First-principles data

According to r2SCAN+rVV10, a shorted capacitor of polar (Pca21) Hf0.5Zr0.5O2 (001) between Al(110) electrodes (8 cation planes thick, ordered alloy, fcc Al strained to fit the film, abrupt single-domain model, polarization counted from cubic fluorite, at the interface that the polarization points away from) (remark: not checked against measurements; the electrode is strained by up to 6.9%; an electrode reconstructed) has an areal number density of film Zr to electrode Al contacts of 10.1 per nm², a minimum Zr(film)–Al(electrode) interatomic distance d_min of 3.06 Å and a mean interfacial bond length between film Zr and electrode Al of 3.16 Å.
At the r2SCAN+rVV10 level, a polar Pca2_1 Hf0.5Zr0.5O2(001) slab between two RhAl(110) electrodes held at the same potential (8 cation planes thick, ordered alloy, CsCl-type RhAl strained to fit the film, abrupt single-domain model, polarization counted from cubic fluorite, at the interface that the polarization points toward) (remark: not checked against measurements) shows an areal number density of film Zr to electrode Al contacts of 6.3 per nm², a minimum Zr(film)–Al(electrode) interatomic distance d_min of 2.93 Å, a mean interfacial bond length between film Zr and electrode Al of 3.11 Å, an areal number density of film Hf to electrode Al contacts of 7.6 per nm², a minimum Hf(film)–Al(electrode) interatomic distance d_min of 2.93 Å and a mean interfacial bond length between film Hf and electrode Al of 3.18 Å.